With transition-state theory on optB88-vdW//r²SCAN+rVV10, we obtain for the reaction O-H* + HfCpCl3 → O-HfCl3* + CpH (HfCpCl3 = trichloro(cyclopentadienyl)hafnium) at a full inhibitor layer of (dimethylamino)trimethylsilane (bound by SiMe3(NMe2) + H* → SiC3H9* + C2H7N; 2.5 per nm²) on amorphous HfO2 with 6.7 OH per nm² (1.19 nm² cell, gas at 10 Pa) (remark: not checked against measurements; one patch of a glass that a learned potential made; with estimated vibrations) a lg(k/s⁻¹) for the reaction starting from the adsorbed state, 250 °C of -3.4.
Calculations on the reaction O-[C3H9Si]* + Ir(acac)3 → O-Ir(acac)2* + [C3H9Si]acac (Ir(acac)3 = tris(acetylacetonato)iridium) at a full inhibitor layer of (dimethylamino)trimethylsilane (bound by SiMe3(NMe2) + H* → SiC3H9* + C2H7N; 2.8 per nm²) on amorphous SiO2 with 4.1 OH/nm² (in-plane cell area 1.45 nm², pressure of the gas 10 Pa) with transition-state theory on optB88-vdW//r²SCAN+rVV10 (remark: not checked against measurements; crowded by its periodic images; from a constrained structure, not a true saddle; one patch of a glass that a learned potential made; the slab has a lower form; with estimated vibrations) yield a lg(k/s⁻¹) for the reaction starting from the adsorbed state, 250 °C of -37.9.
With transition-state theory on optB88-vdW//r²SCAN+rVV10, we obtain for the reaction [C2H5O]* + Hf(OtBu)4 → OtBu* + [C2H5O]Hf(OtBu)3 (Hf(OtBu)4 = tetrakis(tert-butoxo)hafnium) at a full inhibitor layer of ethanol (bound by EtOH → C2H5O* + ½ H2; 5.7 per nm²), less one molecule per cell, on bare Ru(0001) (1.57 nm² cell, gas at 10 Pa) (remark: not checked against measurements; an unconfirmed saddle; with estimated vibrations) a lg(k/s⁻¹) for the reaction starting from the adsorbed state, 250 °C of -7.6.
With transition-state theory on HSE06-D3(BJ)//r²SCAN+rVV10, we obtain for the reaction N-H* + HfCpCl3 → N-HfCl3* + CpH (HfCpCl3 = trichloro(cyclopentadienyl)hafnium) on amorphous Si3N4 with 4.3 NH2 and 4.3 NH per 100 Å² of surface (in-plane cell area 1.16 nm², pressure of the gas 10 Pa) (remark: r2SCAN+rVV10 missed its lab check on sticking probabilities; its edge-sharing tetrahedra may be unusually reactive; one patch of a glass that a learned potential made; the slab has a lower form; with estimated vibrations) a lg(k/s⁻¹) for the reaction starting from the adsorbed state, 250 °C of -4.3.
Calculations on the reaction O-[C3H9Si]* + GaMe3 → O-GaMe2* + [C3H9Si]Me (GaMe3 = trimethylgallium) at a full inhibitor layer of (dimethylamino)trimethylsilane (bound by SiMe3(NMe2) + H* → SiC3H9* + C2H7N; 2.7 per nm²) on amorphous Al2O3 with 7.2 OH/nm² (in-plane cell area 1.11 nm², pressure of the gas 10 Pa) with transition-state theory on rev-vdW-DF2//r²SCAN+rVV10 (remark: not checked against measurements; one patch of a glass that a learned potential made; the slab has a lower form; with estimated vibrations) yield a lg(k/s⁻¹) for the reaction starting from the adsorbed state, 250 °C of -8.5.
Calculations on the reaction aniline → C6H6N* + H* (by C-H scission, with the H going to the surface's O) on W(110), with half a layer of O in threefold hollows (2×1) (1.13 nm² cell, gas at 10 Pa) with transition-state theory on rev-vdW-DF2//r²SCAN+rVV10 (remark: this method missed its lab check on sticking probabilities; with estimated vibrations) yield a lg(k/s⁻¹) for the reaction starting from the adsorbed state, 250 °C of 2.4.